HSE06 + spin-orbit coupling gives MgSe/GaAs on In0.3125Ga0.6875As(110) a barrier height for holes going from the first layer to the second layer of -1.89 eV, a theoretical band gap of the first layer of 3.50 eV and a theoretical band gap of the second layer of 0.852 eV.
a dielectric-dependent hybrid + spin-orbit coupling gives Ca0.5Pb0.5HfO3/NaSbO3 on TbScO3(001) a barrier height for holes going from the first layer to the second layer of 1.74 eV, a theoretical band gap of the first layer of 4.26 eV and a theoretical band gap of the second layer of 2.97 eV.
a dielectric-dependent hybrid + spin-orbit coupling gives the interface of PbTiO$_3$ with NaTa$_{0.5}$Sb$_{0.5}$O$_3$ grown on NdGaO$_3$(001) a barrier height for holes going from the first layer to the second layer of 1.99 eV, a theoretical band gap of the first layer of 2.31 eV and a theoretical band gap of the second layer of 5.50 eV.
HSE06 + spin-orbit coupling gives the interface of In$_{0.3125}$Ga$_{0.6875}$As$_{0.3125}$Sb$_{0.6875}$ with InAlSb (In content 12.5%) grown on GaSb(001) a barrier height for holes going from the first layer to the second layer of 0.221 eV and a theoretical band gap of the second layer of 1.35 eV.
a dielectric-dependent hybrid + spin-orbit coupling gives the interface of La$_{0.5}$Y$_{0.5}$Sc$_{0.75}$Lu$_{0.25}$O$_3$ with LaScO$_3$ grown on LaScO$_3$(001) a barrier height for holes going from the first layer to the second layer of 0.225 eV, a theoretical band gap of the first layer of 6.14 eV and a theoretical band gap of the second layer of 6.17 eV.
a dielectric-dependent hybrid + spin-orbit coupling gives the interface of PbTiO$_3$ with CaHf$_{0.25}$Sn$_{0.75}$O$_3$ grown on GdScO$_3$(001) a barrier height for holes going from the first layer to the second layer of 1.83 eV, a theoretical band gap of the first layer of 2.42 eV and a theoretical band gap of the second layer of 5.70 eV.
a dielectric-dependent hybrid + spin-orbit coupling gives the interface of CaSnO$_3$ with AgNbO$_3$ grown on SrTiO$_3$(001) a barrier height for holes going from the first layer to the second layer of -1.65 eV, a theoretical band gap of the first layer of 5.19 eV and a theoretical band gap of the second layer of 2.18 eV.
a dielectric-dependent hybrid + spin-orbit coupling gives the interface of NaSbO$_3$ with SrHf$_{0.25}$Ti$_{0.75}$O$_3$ grown on SrHf$_{0.25}$Ti$_{0.75}$O$_3$(001) a barrier height for holes going from the first layer to the second layer of -0.810 eV, a theoretical band gap of the first layer of 2.94 eV and a theoretical band gap of the second layer of 3.69 eV.